We ran PET-MAD-S 1.6 (machine-learned potential) on orthorhombic Ba6 Ca2 Sr1 Zn3 (Cmm2) (ε_biax = +1.5% in the (001) plane) and found that its volume is 44.0 Å³/atom.
When monoclinic Bi1 Ga1 In1 P1 (Cc) is calculated with MACE-MPA-0 (machine-learned potential), the formation energy is -0.12 eV/atom.